First-principles data

formula & system & theory & remark & core-level In 3d binding-energy shift (relative to the same atom without the defect) [eV] & initial-state part of the In 3d shift (relative to the same atom without the defect) [eV] & final-state (screening) part of the In 3d shift (relative to the same atom without the defect) [eV] \\
\hline
Al$_{2}$O$_{3}$ on InGaZnO$_{4}$ (both amorphous) & In atom (bonded to 4 O at 2.07 to 2.25 Å; 2.3 Å from the defect's centre; 5.9 Å into the amorphous InGaZnO4 from the other interface) at an O vacancy (charge +2; 6.4 Å into the amorphous InGaZnO4 from the interface) in a stack & PBEsol ΔSCF on HSE06 geometries & atoms' shifts narrowly missed their lab check; one small model of the interface; includes a wider rearrangement of the stack; atoms move off their sites; the defect has rebonded away from its first site & 0.75 & 0.82 & -0.07 \\